Simulation summary

[DFT-LDA] wz-Al₀.₇₅Sc₀.₂₅N:Zn,Si with 4.17% Zn and 4.17% Si as percentages of all cation sites, 0 GPa, Al₃₂Sc₁₂Si₂Zn₂N₄₈ quasirandom supercell, single configuration: longitudinal sound speed along c at open circuit = 8.94 km/s
[r2SCAN meta-GGA] hexagonal wurtzite GaN with 2.08% anion-site As doping, no external stress, supercell composition Ga₄₈N₄₇As (remark: not checked against measurements): longitudinal sound speed along c at open circuit = 8.03 km/s
[DFT-LDA] wurtzite AlN with Sr on 4.17% of the cation sites and Ge on 4.17% of the cation sites, stress-free, one quasi-random Al44Sr2Ge2N48 cell: longitudinal sound speed along c at open circuit = 10.22 km/s
[r2SCAN+rVV10] wurtzite AlN:La with 25% cation substitution and La columns running along the c axis, no external stress, supercell composition Al₃₆La₁₂N₄₈: longitudinal sound speed along c at open circuit = 8.41 km/s